Calculated properties

crystal; space group; case; method; remark; result
Li4CoCuIn2; R3m; +1.5% biaxial strain in the (11-20) plane; DFT (LDA); -; "D(E) averaged from about 0.2 eV below to about 0.2 eV above E_F 0.518 states/eV per atom; largest on-site spin moment 0.000 μB"
BiSb₃SeTe₅; Cm; (010) biaxial strain, ε = +2.4%; SevenNet-0+D3(BJ) (machine-learned potential); -; "energy difference ΔE with respect to the unstrained lattice 5.707 meV per atom; mean biaxial stress (tension positive) 1.137 GPa"
orthorhombic nickel monogermanide; -; -; DFT (LDA); doubtful: it includes the strain energy of another functional's geometry; E_form -0.39 eV/atom
MoWTe4; P-6m2; -; DFT (LDA); -; cell volume per atom 24.0 Å³/atom
ordered Sn₀.₇₅Si₀.₂₅C; P-43m; -; GW (G0W0 from PBEsol); -; calculated lowest direct bandgap 2.249 eV
Hg₆S₂SeTe₃; Cm; (001) biaxial strain, ε = -2%; DFT (LDA); -; calculated VBM–CBM gap 0.00 eV
cesium hexafluorotitanate(IV); P-3m1; -; DFT-PBE; -; calculated lowest direct bandgap 5.095 eV
Co₃Pd₂Ni₂; R3m; (0001) biaxial strain, ε = +1.6%; DFT-PBE; -; cell volume per atom 12.6 Å³/atom